Calculated properties

Crystal, Symmetry, Case, Method, Remark, Result, measured
cubic indium oxide, -, "Zn-on-In substitution next to an In vacancy, on the In site with 6 O neighbours at a mean 2.18 Å and the In site with 6 O neighbours at a mean 2.19 Å, net spin 3 μB at charge +1 and 2 μB at charge 0", DD-r2SCAN, the same atoms are lower as another defect; the spin is unsure, donor level (0/+) above Ev 1.34 eV; donor level (0/+) below Ec 2.18 eV, -
cubic Al8SbAs7, "F-43m, no. 216", "Ti at an interstitial site, an ordered alloy", HSE06, a lower state may be missing; less sure for a partly filled d or f shell; this method missed its lab check, double donor level (+/2+) above Ev 0.59 eV; double donor level (+/2+) below Ec 1.07 eV, -
HfZrO4 (HZO), "Cmmm, no. 65", Li-on-Hf substitution, r2SCAN with HSE06 band edges + a polaron self-interaction correction, the host's gap may be too narrow; the carriers probably lie mostly on the host's atoms, triple acceptor level (3-/2-) above Ev 1.09 eV; triple acceptor level (3-/2-) below Ec 4.21 eV, -
α-aluminum fluoride, "R-3c, no. 167", Br-on-F substitution, G₀W₀@r2SCAN + r2SCAN relaxation energies, an unsure finite-size correction; the carriers may be the host's own; a charge may not be stable; the host's gap may be too narrow; not converged with the cell's size; not checked against measurements, triple donor level (2+/3+) above Ev 1.07 eV, -
cubic Mg3CdTe4, "P-43m, no. 215", "Pd at an interstitial site, an ordered alloy", DD-RSH-CAM, "a lower state may be missing; spin-orbit coupling matters here, and is left out; less sure for a partly filled d or f shell; this method missed its lab check", donor level (0/+) above Ev 0.83 eV; donor level (0/+) below Ec 2.52 eV, -
an extra Mo atom in hydrogenated amorphous silicon nitride (SiN:H) with 20% H, -, mean over cells' lowest sites, PBEsol on r2SCAN geometries, not checked against measurements; the glass is a bond-switching model; this method may prefer other sites, double donor level (+/2+) above Ev 0.65 eV, -
interstitially incorporated Ag in H-containing amorphous SiBCN (8% H), -, mean over cells' lowest sites, r2SCAN+rVV10 on r2SCAN geometries, "not checked against measurements; the glass is a bond-switching model; the guest binds to a flaw of the glass in some cells; a charge between them is left out, as it didn't stay on the guest", transition level (-/+) above Ev 1.05 eV, -
h-BN, P63/mmc, "Be on B's site, net spin 1 μB at charge 0 and 0 μB at charge -1", DD-r2SCAN, -, acceptor level (-/0) above Ev 1.25 eV; acceptor level (-/0) below Ec 5.49 eV, "BN (cubic (zincblende), F-43m): defect level above the valence band = 0.23 eV (single crystal, for Be, acceptor, activation energy from electrical properties); BN (cubic, F-43m): defect level above the valence band = 0.23 eV (for Be, acceptor, activation energy)"
yttrium aluminum garnet (YAG), -, Ar at an interstitial site, HSE06, the carriers may be the host's own; a lower state may be missing; the guest may have taken a host atom's site; the host's gap may be too narrow; this method missed its lab check, transition level (0/2+) above Ev 2.69 eV; transition level (0/2+) below Ec 3.59 eV, -
sinoite (disilicon dinitride oxide), -, "Cu-on-Si substitution, net spin 1 μB at charge -2 and 0 μB at charge -3", DD-r2SCAN, -, triple acceptor level (3-/2-) above Ev 6.89 eV; triple acceptor level (3-/2-) below Ec 1.15 eV, -
4H-silicon carbide, -, "Mg-on-Si substitution next to F at an interstitial site, on the hexagonal site of Si, net spin 0 μB at charge -1 and 1 μB at charge -2, in a metastable form at charge -1", DD-r2SCAN, one charge is never the lowest (negative U), double acceptor level (2-/-) above Ev 2.13 eV; double acceptor level (2-/-) below Ec 1.37 eV, -
additional Au atom in carbon-doped oxide (SiCOH) with one methyl per Si atom, -, mean over cells' lowest sites, r²SCAN, not checked against measurements; the glass is a bond-switching model, donor level (0/+) above Ev 2.46 eV; acceptor level (-/0) above Ev 3.22 eV, -